{"compound": "CdZnSn2O6", "space_group": "#146", "system": "R3 ordered phase, 50% dissimilar pairs", "method": "r2SCAN+rVV10", "energy difference ΔE with respect to the R3 arrangement having 46% dissimilar-atom pairs [meV per atom]": 53.37}